First-principles data

We ran DFT-HSE06 on BiO2 in C2/c, no. 15 (remark: doubtful: this method may have relaxed the cell to another structure than the given one; without LO-TO splitting) and found that its top zone-centre optical mode is 699 1/cm.
We ran MS-PBEl on AgScSe2 in I-42d and found that its mean atomic volume is 28.2 Å3/atom.
When Sc2TeSe in P63/mmc, no. 194 is calculated with r²SCAN-L, the mean atomic volume is 22.5 Å3/atom.
When AuBa2O2Cl in R-3m, no. 166 is calculated with PET-MAD-S 1.6 (machine-learned potential), the mean atomic volume is 26.2 Å3/atom.
When Cs2N3I in P4/mbm (on the lattice of Rb2N3I) is calculated with DFT-HSE06, the average nearest-neighbor distance is 2.280 angstrom and the average of the 4 shortest interatomic distances from the Cs site is 3.180 angstrom.
When MgCdS2 in P3m1 (-1% uniaxial strain along [1-100]) is calculated with DFT-r2SCAN (remark: without LO-TO splitting), the top zone-centre optical mode is 334 1/cm.
We ran DFT-r2SCAN on TiCo2Nb in Fm-3m, no. 225 (remark: without LO-TO splitting) and found that its top zone-centre optical mode is 260 1/cm.
We ran DFT-HSE06 on TaCr2 in Fd-3m (+0.75% biaxial strain in the (111) plane) and found that its DOS within ~0.2 eV of EF is 0.530 states/eV per atom, its strain energy is 1.822 meV/atom and its average in-plane stress (tensile positive) is 2.952 GPa.
We ran PET-MAD-S 1.6 (machine-learned potential) on Al6GaSb3As4 in C2/m, no. 12 and found that its heat of formation is -0.09 eV/atom.
When SnSiC in P-3m1, no. 164 (with the lattice vectors of GeSiC) is calculated with DFT-r2SCAN, the DOS within ~0.2 eV of EF is 0.106 states/eV per atom.
When LiAu2BiCl6 in R-3 is calculated with r²SCAN+D4, the me* is 0.59 m₀.
When GaAu2BaGe in I-4m2, no. 119 is calculated with PET-MAD-S 1.6 (machine-learned potential), the mean atomic volume is 23.1 Å3/atom.